DFT results

According to HSE, S on O's site next to Sn on Hf's site in monoclinic HfO2 in P21/c (remark: a level of S_O–Sn_Hf may be missing; shallow levels aren't counted) has a lowest stable q of -2 e.
According to HSE, an Y dopant on a Hf site adjacent to a La dopant on a Zr site in HfZrO4 in Pc, #7 (alloy in an ordered configuration) (remark: shallow levels aren't counted) has a lowest stable q of -2 e.
At the HSE level, a S dopant on an O site adjacent to a Mg dopant on a Ga site in β-Ga2O3 (remark: shallow levels aren't counted) shows a lowest stable q of -1 e.
According to HSE, Si on Sc's site next to a vacancy of Sc in cubic Sc2O3 in Ia-3 (remark: shallow levels aren't counted) has a lowest stable q of -4 e.
According to HSE, Zr on La's site next to a vacancy of La in hexagonal La2O3 in P-3m1 (remark: the host may rearrange around Zr_La–v_La(-4); Zr_La–v_La(-4) may not be converged; shallow levels aren't counted) has a lowest stable q of -4 e.
According to HSE, a S dopant on an O site adjacent to a Hf dopant on a Si site in low quartz (SiO2) (remark: some electrons of Hf_Si–S_O(-2) may be the host's own; the host may rearrange around Hf_Si–S_O(-2); shallow levels aren't counted) has a lowest stable q of -2 e.
According to HSE, a S dopant on a P site adjacent to an O dopant on a P site in 3C-GaP (remark: the host may rearrange around O_P–S_P(0); shallow levels aren't counted) has a lowest stable q of 0 e.
According to HSE, a vacancy on the Ga sublattice adjacent to a Zn dopant on a Ga site in zincblende GaAs (remark: Zn_Ga–v_Ga can rearrange into a lower defect; shallow levels aren't counted) has a lowest stable q of -4 e.